Compound, Symmetry, Case, Functional, Mean transverse normal strain [%]
intermetallic BaZrIn6, P4/mmm, +1% uniaxial strain along [001], PBEsol, -0.292